Simulation summary

A Zn atom (neighbours O at 1.83, 1.91 and 2.08 Å; nearest metal Ga at 2.68 Å; 2.15 Å from the defect) at an O vacancy (charge +1; the missing O was bonded to 2 Ga and 2 Zn; nearest metals Ga at 1.7 Å, Zn at 2.1 Å, Zn at 2.3 Å, Ga at 2.6 Å and Zn at 3.5 Å) in a-InGaZnO4 at a low density of 5.24 g/cm³ was studied in LAK on r2SCAN geometries (remark: a learned potential made the glass; the structure isn't a minimum in HSE06; this form is never the stable one in HSE06), where its s-orbital spin population in the atom's PAW sphere equals 0.006 electrons, its spin-up minus spin-down p occupancy of the atom's PAW sphere equals 0.018 electrons and its d-orbital spin population in the atom's PAW sphere equals 0.015 electrons. Within r2SCAN+rVV10, a 3-atom Al cluster on bare cubic TaN(100), distorted (lowest form found, unreacted with the surface) (remark: this method missed its lab check; the slab's magnetism may be an artefact; a soft, vacancy-free slab, unlike the real crystal) is found to have a −E_form per atom of the adsorbed cluster, relative to isolated adatoms (positive = stable) of 0.15 eV, a formation energy per atom relative to the bulk metal of 0.21 eV and a binding energy per atom relative to free atoms (positive = bound) of 3.53 eV. Within HSE06, Pb-substituted polar orthorhombic ZrO2 with Pb on 6.25% of cation sites and 3.12% of the O sites vacant to compensate it (relaxed lattice parameters and positions (zero stress), one Zr30Pb2O62 SQS, no configurational averaging) (remark: not checked against measurements) is found to have a lattice constant a of 5.303 angstrom, a unit-cell edge b of 5.052 angstrom and a unit-cell dimension along the c axis of 5.122 angstrom. the gas-phase dissociative ionization e⁻ + Ge(OEt)3 → Ge(OEt)2⁺ (rearranged) + OEt + 2 e⁻ was studied in r2SCAN-D4//ωB97X-D3(BJ) (remark: not checked against measurements; a structure keeps a stray imaginary mode), where its thermodynamic energy threshold E_thr at 0 K equals 9.92 eV.